Simulation summary

HSE06 predicts that Pb2STe [C2/m] has a configurational energy (I41/amd ordering taken as zero) of -32.65 meV/atom.